First-principles data

Compound	Symmetry	Case	Functional	Remark	Magnetic moment [μB/atom]
Fe4CoGa5	P4/mmm	-2% biaxial strain in the (001) plane	GGA-PBEsol	-	0.23
ZrCoPtAl	F-43m	-	GGA-PBEsol	-	0.33
Ni7Al	Fm-3m	-	PBEsol+SOC	-	0.31
MoReS3Se	P3m1	at 6 GPa	rev-vdW-DF2	-	0.00
MgLa2FeO6	C2/m	pressure: 6 GPa	PBEsol+U+SOC	-	0.20
HgMnCl6	C2/m	-	HSE	-	0.38
Sc2FeTl4Sn2	I4/mmm	-	GGA-PBEsol	-	0.10
BaVSe3	Pm-3m	-	DFT-LDA	-	0.10
CoRu2Cu	P4/mmm	-	r²SCAN+rVV10	doubtful	0.67
NiTa2Cl12	P-1	-2.4% uniaxial strain along [100]	HSE	-	0.13
Mn2FePtPd2	P4mm	under uniaxial strain of -1.5% in the [110] direction	LDA (VWN)	not the ground state	2.00
Li3RhO4	I4/mmm	-	vdW-DF2	-	0.25
ScAgCu2F8	I-4	under biaxial strain of +1.2% in the (001) plane	r²SCAN	-	0.17
TiLiAu	I4mm	-	mTASK	not the ground state	0.44
CdMn3Se2Te2	R3m	pressure: 2 GPa	r²SCAN	not the ground state	1.87
TiVCo4	F-43m	-	GGA-PBEsol	-	0.11
MnFe3B4	Pmm2	-	mBEEF	-	0.91
Fe2NiAl3	P4/mmm	-	rSCAN	-	0.17
Sr3Ir2CrO9	Cmcm	-	PBE+U	-	0.20
U2N2Te	I4/mmm	applied [100]–[001] shear of +3.6%	PBEsol+SOC	-	0.67
UO2Br	Cmcm	+2.4% uniaxial strain along [100]	rVV10	-	0.25
MnRu2Ga	R-3m	under biaxial strain of +1.5% in the (10-10) plane	HSE12s	-	0.00
Fe4IrCoGe2	P-4m2	-	GGA-PBEsol	-	1.24
FeGaI6	Cm	pressure: 2 GPa	PBEsol+SOC	-	0.61
Fe2Ge4SeTe5	C2/m	-	GGA-PBEsol	-	0.54
CrZrNbN3	I4mm	-	HSE	-	0.41
Fe6Sc2N	P4/mmm	in the unit cell of Fe6Ga2N	GGA-PBEsol	doubtful	0.88
FeHgO	C2/m	↑↓↑↓ spin stacking of (010) planes	r²SCAN	-	0.00
CaRuO4	I41/a	-	GGA-PBEsol	not the ground state	0.31
MnSe	P63/mmc	-	GGA-PBEsol	not the ground state	1.92
CrRh3	Pm-3m	under uniaxial strain of +3.6% in the [111] direction	DFT-LDA	-	0.31
CoRuCu10	Cm	Cm order	r²SCAN	-	0.22